{"formula": "Ni2Si", "sg": "Pnma, No. 62", "case": "vacancy-mediated lithium diffusion, substitutional on the Ni site, paired with a Ni vacancy, b < a < c setting", "xc": "r2SCAN meta-GGA", "Q_Bader(Li), lowest-energy state [e]": 0.84, "magnetic moment of the lithium atom in the minimum-energy configuration [μ_B]": 0, "relaxation volume in the lowest-energy state [Å³]": -2.9, "minimum Li-Si distance in the ground state [Å]": 2.47, "minimum Li-Ni distance in the ground state [Å]": 2.48}
{"formula": "monoclinic (P21/c) HfO2 with Sr on 3.12% of the cation sites and Mo on 3.12% of the cation sites", "case": "stress-free, one quasi-random Hf30SrMoO64 cell", "xc": "HSE06 on r2SCAN+rVV10 geometries", "remark": "not checked against measurements", "calculated band gap E_g (counting any defect levels) [eV]": 2.86}
{"formula": "AlH(CH3)2 on Al-terminated theta-phase CuAl2(001) with a preadsorbed iodine density of 6.8 × 10¹⁴ atoms/cm²", "case": "slab area 1.46 × 10⁻¹⁴ cm² per cell", "xc": "rev-vdW-DF2", "remark": "this method missed its lab check on clean surfaces; the surface itself rearranges; an adsorbed state may be short-lived", "binding energy to the surface (negative if bound) [eV]": -1.11}
{"formula": "silicon segregated at the Cu(001)∥TiN(001) coincidence interface", "case": "solute on an Cu site, 1.6 Å from the interface, 0.83 nm²/solute, 13:9 matched surface cells, rotated 33.7°, TiN strained by 1.5%/1.5%", "xc": "r2SCAN meta-GGA", "remark": "not checked against measurements; an idealized interface, with no sites tried inside the TiN", "segregation energy from substitutional solution in bulk copper (negative when the solute is bound) [eV]": -0.34}
{"formula": "α-cristobalite SiO2(101) at a hydroxyl coverage of 4.9 nm⁻² (one OH per silanol Si)", "case": "reaction O-SiH2I* + N2O → O-SiHI(OH)* + N2 (oxidant's insertion; following O-H* + SiH2I2 → O-SiH2I* + HI; the grafted Si is bonded to one O of the surface), simulation box cross-sectional area: 1.63 nm2", "xc": "HSE06-D3(BJ)//r2SCAN+rVV10 with a CCSD(T) cluster correction", "remark": "not checked against measurements", "energy of adsorption of the unreacted species (exothermic taken as negative) [eV]": -0.30, "reaction energy with reactants and products at infinite separation [eV]": -4.72, "energy of the adsorbed products relative to the separated reactants, prior to desorption [eV]": -4.85, "desorption energy of the gas-phase product [eV]": 0.13}
{"formula": "2H-AlN", "case": "aluminum-site vanadium, charge -1, spin 3/2, about C1 symmetry, nucleus: Al with 4 N at 1.86 to 1.91 Å, 3.03 Å from the atom with the most spin", "xc": "r2SCAN on HSE06 geometries", "remark": "the sign means little, as η is near 1", "²⁷Al nuclear quadrupole coupling constant (NQCC) [MHz]": -1.30}
{"formula": "the reaction Pt(MeCp)(CH3)3* + O* → Pt(cyclo[C(CH2)CHCHCHCH])(CH3)3* + OH* on Pt(111)", "xc": "r2SCAN+rVV10//rev-vdW-DF2", "remark": "the same calculation in rev-vdW-DF2 missed its lab check", "activation barrier from reactants adsorbed at infinite separation [eV]": 0.76}
{"formula": "zinc blende GaAs", "case": "(Be_Ga + Li_i) complex, charge 0, atom: As with 1 Be at 2.35 Å, 3 Ga at 2.46 to 2.49 Å and 1 Li at 2.68 Å, 2.3 Å from the defect", "xc": "HSE06 ΔSCF on r2SCAN geometries", "remark": "such values missed their lab check; one k-point can split like atoms by about 0.3 eV", "ΔE_B(As 3d) relative to the perfect crystal [eV]": -0.09}
{"formula": "CH3CHCHN(CH3)CH3 adsorbate on Ni2Al3(10-11), Al-terminated", "xc": "rev-vdW-DF2", "smallest bond length between C of the adsorbate and Al of the surface [Å]": 2.06, "smallest bond length between N of the adsorbate and Al of the surface [Å]": 2.11, "maximum C-C bond length within the adsorbate [Å]": 1.55, "r_max(C–N), adsorbate-internal bonds [Å]": 1.54}
{"formula": "Ru substituted for Si at the (211) twin boundary of C11b-type MoSi2", "case": "solute coverage of one atom per 0.85 nm²", "xc": "GGA-PBEsol", "remark": "not checked against measurements", "Δ(2γ_int) per solute atom in the Rice-Wang model, solute in the as-cleaved position (negative = embrittling) [eV]": 1.17}
{"formula": "amorphous In-Ga-Zn oxide (In:Ga:Zn = 3:2:1)", "case": "O atom (bonded to 2 In and 1 Ga; to 2 In and 2 Ga without the defect; 3.10 Å from the defect) at an O vacancy holding one H (charge -1; as H on metal; the missing O was bonded to 2 In, 1 Ga and 1 Zn; nearest metals Ga at 1.6 Å, In at 2.1 Å, In at 2.2 Å, Zn at 2.9 Å and Zn at 3.0 Å)", "xc": "LAK on r2SCAN geometries", "remark": "such values missed their lab check; a learned potential made the glass; it may ionize in a larger cell; metals trap two of the electrons, and in HSE06 such forms are almost never as stable as charge +1", "¹⁷O C_Q [MHz]": 5.15}
{"formula": "bixbyite In2O3", "sg": "Ia-3", "case": "P on O's site, charge +5, P relaxed off the site, like an interstitial beside a vacancy", "xc": "HSE06 (partly with r2SCAN force constants) + T-matrix", "remark": "not checked against measurements; the defect's scattering is probably a little low; a charged defect's resonance can depend on the cell's size; rough, as an atom is too loosely held to be harmonic", "first (lowest) phonon-scattering resonance frequency, from phase shifts, whether sharp or broad [THz]": 1.1}
{"formula": "6-cation-layer rutile (P42/mnm) GeO2(110) slab in vacuum", "case": "(2×1) surface supercell, unpassivated, 2 Al_Ge + 1 V_O per 36 Å², dopants in the central layers", "xc": "r2SCAN+rVV10", "remark": "not checked against measurements", "solution energy (taking up corundum and giving off rutile GeO2) [eV per Al]": 0.790, "doping-induced change in vacuum-level offset (absolute value) [eV]": 0.05}
{"formula": "rutile SnO2", "sg": "P42/mnm", "case": "In on Sn's site, charge 0, spin 1/2, about Cs symmetry, nucleus: Sn with 6 O at 2.04 to 2.08 Å, 4.89 Å from the atom with the most spin, mean of 2 alike", "xc": "r2SCAN on HSE06 geometries", "remark": "the isotropic part lacks core polarization", "a_iso(¹¹⁹Sn) [MHz]": 24.7, "axial component b of the tin-119 hyperfine tensor (A∥ = A_iso + 2b) [MHz]": -0.30}
{"formula": "hexagonal La2O3", "sg": "P-3m1", "case": "C on O's site, net spin 1 μB at charge +5 and 0 μB at charge +4, in a metastable form at charge +4", "xc": "DD-r2SCAN", "remark": "one charge is never the lowest (negative U); an unsure charge correction; the host also self-traps holes; such values missed their lab check", "vertical transition energy for radiative hole capture, initial charge state +4 [eV]": 1.29, "optical ionization energy (vertical) for hole detrapping from charge +5 [eV]": 4.52}
{"formula": "IrAl", "sg": "Pm-3m, No. 221", "case": "vacancy-mediated lanthanum diffusion, substitutional on the Al site, paired with V_Al", "xc": "PBEsol on r2SCAN geometries", "remark": "not checked against measurements; an upper bound; activation energies built on it missed their lab check", "migration barrier in all three dimensions [eV]": 2.16, "peak energy of the highest impurity–vacancy exchange step, measured from the most strongly bound impurity–vacancy pair [eV]": 0.42}
{"formula": "isolated Bi adatom at the A step of stepped Al(111) (square microfacet)", "xc": "transition-state theory on PBEsol with r2SCAN+rVV10's prefactor", "remark": "the same calculation in r2SCAN+rVV10 missed its lab check on barriers", "k_edge per path for hopping along the step foot (T = 25 °C) [s⁻¹]": 5.7e+06, "k_edge per path for hopping along the step foot (T = 100 °C) [s⁻¹]": 7e+07, "k_edge per path for hopping along the step foot (T = 250 °C) [s⁻¹]": 1.2e+09, "k_edge per path for hopping along the step foot (T = 400 °C) [s⁻¹]": 5.9e+09}
{"formula": "diamond-cubic Ge", "case": "Fe_Ge, at the measured lattice, charge -2, spin 2, about D2d symmetry, nucleus: Ge with 4 Ge at 2.44 to 2.46 Å, 3.97 Å from the atom with the most spin, mean of 8 alike", "xc": "DD-PBE0 on HSE06 geometries", "spin density integrated over the atom's Voronoi cell [electrons]": 0.023}
{"formula": "wurtzite CdS, space group P6₃mc (No. 186), doped with I at 2.78% of the S sites (5.5×10^20 cm^-3)", "case": "without spin-orbit coupling, r2SCAN+rVV10 cell size and shape kept as before doping, periodically spaced neutral dopants", "xc": "HSE06 on r2SCAN geometries", "remark": "this method missed its lab check", "optical effective mass for E ∥ c (pure host, rigid bands, equal electron count) [m_e]": 0.338, "optical effective mass perpendicular to the c axis (undoped host, rigid bands, same electron concentration) [m_e]": 0.370}
{"formula": "alpha-Ga2O3", "sg": "R-3c", "case": "Li on Ga's site", "xc": "HSE06 hybrid DFT", "nearest-neighbour Li–O distance, charge state +3 [Å]": 1.78, "lithium displacement from the lattice site in the +3 charge state [Å]": 0.59, "nearest-neighbour Li–O distance, charge state 0 [Å]": 1.87, "lithium displacement from the lattice site in the 0 charge state [Å]": 0.30, "nearest-neighbour Li–O distance, charge state -2 [Å]": 1.97, "lithium displacement from the lattice site in the -2 charge state [Å]": 0.09}
{"formula": "IrSi", "sg": "Pnma, No. 62", "case": "Nb_Ir, Δμ_i ≤ 0 and vacancy E_f ≥ 0 as the only bounds on the rich limits, no limits from other compounds", "xc": "r2SCAN meta-GGA", "remark": "not checked against measurements", "defect formation energy of dissolved Nb, Ir-rich chemical potentials, bulk Nb reference [eV]": 0.85, "defect formation energy of dissolved Nb, Si-rich chemical potentials, bulk Nb reference [eV]": -0.61}
{"formula": "initially bare bixbyite Y2O3(111) carrying 6.2 substitutional S per nm² on O sites", "case": "periodic surface cell, 1.94 nm² in area", "xc": "r2SCAN+rVV10", "remark": "a rebuilt layer, which a real surface needn't reach; from a provisional projection", "average S–Y ICOHP of added S bonded to 3 Y [eV]": -3.62, "mean S-Y bond order (ICOBI) for added S bonded to 3 Y": 0.66}
{"formula": "diamond cubic Si", "case": "(Sb_Si + C_i) complex, lowest-energy configuration for each charge state", "xc": "DD-r2SCAN", "ΔV_rel (q = -1, E_F = E_V) [Å³]": 16.5, "ΔV_rel (q = -1, E_F = E_C) [Å³]": 19.2, "(dE_f/dε_∥)_min over orientations, (001) biaxial strain, tension positive, q = -1, E_F = E_VBM [meV/%]": -227, "(dE_f/dε_∥)_max over orientations, (001) biaxial strain, tension positive, q = -1, E_F = E_VBM [meV/%]": 68, "rate of change of the formation energy with uniaxial-stress tensile strain along [110], q = -1, Fermi energy at the valence band edge, lowest value over orientations [meV/%]": -111, "maximum strain derivative of the defect formation energy over orientations, uniaxial tension along [110], charge state -1, Fermi level at the VBM [meV/%]": 65}
{"formula": "TaSi2", "sg": "P6222, No. 180", "case": "V_Ta–Cl complex, Cl adjacent to 5 Si and 1 Ta", "xc": "r2SCAN meta-GGA", "smallest ħω of the three localized Cl modes in a rigid host lattice [meV]": 28, "intermediate ħω of the three localized Cl modes in a rigid host lattice [meV]": 31, "energy of the highest of the three local vibrational modes of Cl in a frozen host lattice [meV]": 37}
{"formula": "ZrCl4 on clean amorphous Al2O3", "case": "non-dissociative adsorption, θ = 0.90 nm⁻²", "xc": "RPBE-D3//r2SCAN+rVV10", "remark": "not checked against measurements; one small patch, and a learned potential made the glass; at best metastable, as a reacted form is lower in r2SCAN+rVV10", "ΔE_ads (negative means binding) [eV]": -2.48}
{"formula": "MgO(100) surface without adsorbates", "case": "reaction AlMe3 → AlMe2* + Me* (dissociative adsorption), slab model with a 1.41 nm² lateral cell", "xc": "transition-state theory on HSE06-D3(BJ)//r2SCAN+rVV10", "remark": "r2SCAN+rVV10 missed its lab check on barriers", "log k (base 10, s⁻¹) referenced to the adsorbed state, T = 100 °C": -14.8, "log k (base 10, s⁻¹) referenced to the adsorbed state, T = 200 °C": -8.8, "log k (base 10, s⁻¹) referenced to the adsorbed state, T = 300 °C": -4.9, "log k (base 10, s⁻¹) referenced to the adsorbed state, T = 400 °C": -2.2}
{"formula": "reaction [Ce(C6H4O2)2(H2O)4]⁻(aq) + C6H4O2²⁻(aq) ⇌ [Ce(C6H4O2)2(C6H5O2)(OH)]³⁻(aq) + 3 H2O", "case": "ligand, in any protonation state: catecholate", "xc": "PBE0-D3(BJ)/SMD//B3LYP-D4 with no outer waters", "remark": "the same calculation in ωB97M-V/SMD missed its lab check; the method's mean absolute error on like measurements is 10.0 log units", "log10 of the stability constant at 25 °C": 12.9}
{"formula": "near-interface C_Si in SiO2/4H-SiC (polar faces)", "case": "5.2 Å into amorphous SiO2 from interface 2 (C face, (000-1), of 4H-SiC), site bonded to 4 O", "xc": "HSE06 hybrid DFT", "remark": "one site in one model", "total spin magnetic moment (q = -1) [μ_B]": 1, "shortest bond distance from the C atom, to a neighbouring O, charge state -1 [Å]": 1.349, "q_IAO(C), charge state -1 [e]": 0.53, "largest atomic Hirshfeld spin population, on C, charge state -1 [μ_B]": 0.59}
{"formula": "RuAl", "sg": "Pm-3m", "case": "Hf migration by the vacancy mechanism, starting from Hf on Ru's site and a vacancy of Ru, whose lowest pair has Hf moved to Al's site", "xc": "optB86b-vdW on r2SCAN geometries", "remark": "not checked against measurements; the host rearranges differently round the pair and the lone vacancy", "vacancy–solute binding energy, positive for attraction [eV]": 0.45}
{"formula": "amorphous In-Zn oxide (In:Zn = 1:1)", "case": "Zn atom (bonded to 4 O; 2.61 Å from the defect) at interstitial H (charge -1; as H on metal; nearest metals In at 1.8 Å, Zn at 2.6 Å, In at 3.1 Å, Zn at 3.1 Å and Zn at 3.1 Å)", "xc": "LAK on r2SCAN geometries", "remark": "such values missed their lab check; a learned potential made the glass; usually not the lowest form at this charge", "C_Q(⁶⁷Zn) [MHz]": -23.6}
{"formula": "SiC", "sg": "P63mc, No. 186", "case": "Al interstitial at the C-core 90° basal Shockley partial dislocation, 4H polytype, Burgers vector 1/3⟨1-100⟩, line along ⟨11-20⟩, glide plane (0001), core structure: glide set, with the double-period reconstruction, one defect per 12.3 Å of line", "xc": "HSE06 on r2SCAN geometries", "remark": "the same calculation in r2SCAN missed its lab check in Si", "segregation energy to the dislocation with E_F at VBM + 0.49 eV, sign chosen so that positive means attraction [eV]": 1.76, "segregation energy to the dislocation with E_F at VBM + 2.91 eV, sign chosen so that positive means attraction [eV]": 6.99}
{"formula": "amorphous InGaZnO4 cooled from the melt at 3 K/ps", "case": "Zn atom (bonded to 4 O; to 5 O without the defect; 3.64 Å from the defect) at interstitial H (charge -1; as H on metal; nearest metals Ga at 1.8 Å, In at 1.9 Å, Ga at 2.6 Å, In at 2.8 Å and Zn at 3.5 Å)", "xc": "r2SCAN meta-GGA", "remark": "such values missed their lab check; a learned potential made the glass; usually not the lowest form at this charge; includes a lasting rearrangement of the glass", "C_Q(⁶⁷Zn) [MHz]": -28.3, "η (EFG)": 0.21}